Computed values

1. gas-phase dissociative ionization e⁻ + Al(allyl)Me2 → AlMe2 + allyl⁺ + 2 e⁻: PBE0-D3(BJ)//ωB97X-D3(BJ) (remark: not checked against measurements) thermochemical threshold Eth(0 K) 10.98 eV
2. the gas-phase ion-pair formation e⁻ + GaMeBr2 → GaBr2⁻ + CH3⁺ + e⁻: B2GP-PLYP-D3(BJ)//ωB97X-D3(BJ) (remark: not checked against measurements) thermochemical threshold Eth(0 K) 9.76 eV
3. dissociative electron attachment to gas-phase C2H6 yielding H⁻ and C2H5, parent molecule: ethane: PBE0-D3(BJ)//ωB97X-D3(BJ) (remark: not checked against measurements) thermochemical threshold Eth(0 K) 3.54 eV
4. the gas-phase ion-pair formation e⁻ + Rh(NH2) → Rh⁺ + NH2⁻ + e⁻: PBE0-D3(BJ)//ωB97X-D3(BJ) (remark: not checked against measurements; an atom's spin-orbit lowering may be too small) thermochemical threshold Eth(0 K) 9.49 eV
5. the gas-phase dissociative electron attachment e⁻ + Mo(NtBu)H → Mo(NtBu) + H⁻: B2GP-PLYP-D3(BJ)//ωB97X-D3(BJ) (remark: not checked against measurements; a ground state's spin is unsure; spin-contaminated) thermochemical threshold Eth(0 K) 2.40 eV
6. gas-phase negative ion formation via e⁻ + BBrI → BI⁻ + Br: ωB97M-V//ωB97X-D3(BJ) (remark: not checked against measurements) thermochemical threshold Eth(0 K) 2.26 eV
7. gas-phase ion-pair formation e⁻ + Ir(iPr-amd) → Ir⁻ + iPr-amd⁺ (rearranged) + e⁻, iPr-amd: N,N'-diisopropylacetamidinato: B2GP-PLYP-D3(BJ)//ωB97X-D3(BJ) (remark: not checked against measurements) thermochemical threshold Eth(0 K) 7.38 eV
8. gas-phase dissociative ionization e⁻ + [InH3]2 → InH3⁺ (as loosely held pieces) + InH3 + 2 e⁻: ωB97M-V//ωB97X-D3(BJ) (remark: not checked against measurements) thermochemical threshold Eth(0 K) 10.54 eV
9. process e⁻ + GeF2(OH)2 → GeF2(OH)⁻ + OH (DEA, gas phase): CCSD(T)//ωB97X-D3(BJ) (remark: not checked against measurements) thermochemical threshold Eth(0 K) 1.25 eV
10. dissociative electron ionisation of an isolated ZnCl2 molecule giving neutral ZnCl, Cl⁺ and 2 outgoing electrons: B2GP-PLYP-D3(BJ)//ωB97X-D3(BJ) (remark: not checked against measurements) thermochemical threshold Eth(0 K) 17.19 eV
11. gas-phase negative ion formation via e⁻ + HfCl3(NiPr2) → HfCl2(NiPr2)⁻ + Cl: B2GP-PLYP-D3(BJ)//ωB97X-D3(BJ) (remark: not checked against measurements) thermochemical threshold Eth(0 K) 4.64 eV
12. the gas-phase dissociative electron attachment e⁻ + BMe2Cl → BMe2⁻ + Cl: CCSD(T)//ωB97X-D3(BJ) (remark: not checked against measurements) thermochemical threshold Eth(0 K) 5.17 eV
13. gas-phase dissociative electron attachment e⁻ + ZnMe(hmds) → Zn(hmds)⁻ + CH3, hmds: bis(trimethylsilyl)amido: ωB97M-V//ωB97X-D3(BJ) (remark: not checked against measurements) thermochemical threshold Eth(0 K) 1.50 eV
14. gas-phase dissociative electron attachment e⁻ + SnMe(OMe)2 → SnMe(OMe)⁻ + OCH3: ωB97M-V//ωB97X-D3(BJ) (remark: not checked against measurements) thermochemical threshold Eth(0 K) 1.10 eV
15. dissociative electron ionisation of an isolated WHCl3 molecule giving neutral WHCl2, Cl⁺ and 2 outgoing electrons: CCSD(T)//ωB97X-D3(BJ) (remark: not checked against measurements) thermochemical threshold Eth(0 K) 17.13 eV
16. dissociative electron ionisation of an isolated CHF2CF2 molecule giving neutral C2HF3, F⁺ and 2 outgoing electrons, parent molecule: 1,1,2,2-tetrafluoroethyl radical: CCSD(T)//ωB97X-D3(BJ) (remark: not checked against measurements) thermochemical threshold Eth(0 K) 19.82 eV
17. gas-phase ion-pair formation e⁻ + Ni(MeCp)2 → Ni(MeCp)⁺ + MeCp⁻ + e⁻: PBE0-D3(BJ)//ωB97X-D3(BJ) (remark: not checked against measurements; a ground state's spin is unsure) thermochemical threshold Eth(0 K) 8.49 eV
18. gas-phase ion-pair formation e⁻ + HfCl3(SMe) → HfCl2(SMe)⁺ (rearranged) + Cl⁻ + e⁻: CCSD(T)//ωB97X-D3(BJ) (remark: not checked against measurements) thermochemical threshold Eth(0 K) 8.96 eV
19. gas-phase dissociative electron attachment e⁻ + Te(OH)(OEt) → Te(OH)⁻ + OEt: CCSD(T)//ωB97X-D3(BJ) (remark: not checked against measurements; a structure keeps a stray imaginary mode) thermochemical threshold Eth(0 K) 0.65 eV
20. gas-phase dissociative electron attachment e⁻ + nBuOH → nPr⁻ + CH2OH, parent molecule: 1-butanol: B2GP-PLYP-D3(BJ)//ωB97X-D3(BJ) (remark: not checked against measurements) thermochemical threshold Eth(0 K) 3.66 eV
21. dissociative electron attachment to gas-phase OsO2F2 yielding F⁻ and OsO2F: CCSD(T)//ωB97X-D3(BJ) (remark: not checked against measurements; some of this molecule's thresholds have a large triples correction) thermochemical threshold Eth(0 K) 0.01 eV
22. the gas-phase dissociative ionization e⁻ + MoH(CO)3 → MoH(CO)2 + CO⁺ + 2 e⁻: ωB97M-V//ωB97X-D3(BJ) (remark: not checked against measurements) thermochemical threshold Eth(0 K) 15.59 eV
23. gas-phase dissociative electron attachment e⁻ + Sc(MeCp)3 → Sc(MeCp)2 + MeCp⁻: r²SCAN-D4//ωB97X-D3(BJ) (remark: not checked against measurements) thermochemical threshold Eth(0 K) 1.37 eV
24. the gas-phase dissociative electron attachment e⁻ + GaClI2 → GaI2 + Cl⁻: r²SCAN-D4//ωB97X-D3(BJ) (remark: not checked against measurements) thermochemical threshold Eth(0 K) 0.35 eV